beta-SrCN2 in R-3m, no. 166 by DFT (r2SCAN) => bulk over shear modulus 4.79, longitudinal sound speed 5.08 km/s, transverse sound speed 2.05 km/s, mean sound speed 2.32 km/s, Debye temperature 268 K, minimum lattice thermal conductivity 0.77 W/(m K)
CaYIn2 intermetallic in Fm-3m, no. 225 by DFT (r2SCAN) => electrons per atom (filled shells, Y 4d) 2.1, band centre from the Fermi level (filled shells, Y 4d) -2.10 eV, electrons per atom (filled shells, In 5s) 1.3, band centre from the Fermi level (filled shells, In 5s) -5.69 eV, electrons per atom (filled shells, In 5p) 2.5, band centre from the Fermi level (filled shells, In 5p) -1.97 eV
La3Ga5TaO14 (lanthanum gallium tantalum oxide) in P321, no. 150 by DFT (r2SCAN) => permittivity at 633 nm (ε1) 2.9, permittivity at 633 nm (ε2) 0.66
TiSi2O6 in C2/c, no. 15 by DFT (r2SCAN) => distance to the next valence band 0.09 eV
Rb2WBr6 (rubidium tungsten bromide) in C2/m, no. 12 by r²SCAN+U+rVV10 => electron density of states mass 3.5 m_e, effective density of conduction states at 300 K 1.6e+20 per cm³, distance to the next conduction band of its spin 0.99 eV, hole mass 3.4 m_e, hole density of states mass 2.9 m_e, effective density of valence states at 300 K 1.2e+20 per cm³
La2MgMoO6 (lanthanum magnesium molybdenum oxide) in P21/c, no. 14 by r²SCAN+U => elastic constant (C46) 1.1 GPa
Er(ClO4)3 in P63/m, no. 176 by DFT (r2SCAN) => energy of formation -0.58 eV/atom
CaRhN (calcium rhodium nitride) in P4/mmm, no. 123 by DFT (r2SCAN) => theoretical band gap 0.00 eV
Cs4US4 in I-42m by r²SCAN+rVV10 => net moment 0.22 μB/atom
C3H10ClNO3 in P212121, no. 19 by r²SCAN+rVV10 => electron density of states mass 5.9 m_e, effective density of conduction states at 300 K 3.6e+20 per cm³, distance to the next conduction band 0.00 eV, hole mass 9.5 m_e, hole density of states mass 11 m_e, effective density of valence states at 300 K 8.8e+20 per cm³
LaZnF5 in C2/c by hybrid DFT (HSE06) => theoretical least direct gap 7.57 eV, theoretical band gap with spin-orbit coupling 7.55 eV
Mg5TiIn2 intermetallic in Amm2, no. 38 by DFT (r2SCAN) => shear modulus 28.8 GPa, Young's modulus 73.1 GPa, Poisson ratio 0.27, density 3.91 g/cm³, hydrostatic bulk modulus 52.4 GPa, universal anisotropy index 0.15
KGdP4O12 in C2/c, no. 15 by r²SCAN shifted to the HSE06 gap => refractive index at 589 nm (along b) 1.58, refractive index at 589 nm (at 8° from a) 1.58, refractive index at 589 nm (nearly perpendicular to the ab plane) 1.60
Ca11Pd4Ag9 intermetallic in Cmmm, no. 65 by DFT (r2SCAN) => resistivity times mean free path along worst axis 26.3 ×10⁻¹⁶ Ω m²
La3Ir3O11 in Pn-3 by DFT (r2SCAN) => magnetisation 0.028 T, spin polarisation at Fermi level 41 %
Na3In3TcO8 (sodium indium technetium oxide) in R-3m, no. 166 by DFT (r2SCAN) => energy of formation -1.82 eV/atom